DFT results

| Formula | Space group | System | Method | Remark | Result |
|---|---|---|---|---|---|
| monoclinic zirconia | No. 14 | rhodium atom occupying a zirconium lattice site, charge -3, atom: Zr with 7 O at 2.07 to 2.32 Å and 1 Rh at 2.72 Å, 2.7 Å from the defect | r2SCAN ΔSCF | such values missed their lab check, which had only other elements | Zr 3d core-level shift (CLS) referenced to the ideal bulk crystal -1.06 eV; initial-state Zr 3d binding-energy shift with respect to the pristine crystal -0.71 eV; core-hole screening component of the zirconium 3d XPS chemical shift vs. the defect-free crystal -0.35 eV |
| pristine Pt(111) | - | ordered monolayer of the phosphonic acid C6H7O3P (R-PO(OH)2 → RPO3* + H2, R = phenyl), packing density 3.75 molecules/nm², 1 per supercell | rev-vdW-DF2 | this kind of calculation missed its lab check | monolayer thickness d between the uppermost atoms of the uncoated substrate and of the molecules, neglecting H 7.1 Å |